Calculated properties

Within r2SCAN with HSE06 band edges, C on Hf's site in HfZrO4 (Cmmm) (remark: a further charge may be stable) is found to have a lowest stable net charge of -2 e.